Compound & Symmetry & Functional & m_e* [mₑ] \\
\hline
trigonal InYN2 & P3m1, No. 156 & PBEsol & 0.13 \\
monoclinic ordered Sn0.25Ge0.75Te0.125S0.125Se0.75 & Cm, No. 8 & rVV10 & 0.28 \\
Rb2LiInCl6 & R-3m & PBEsol & 0.68 \\
AlIn2GaO6 & R3 & MS2 & 0.22 \\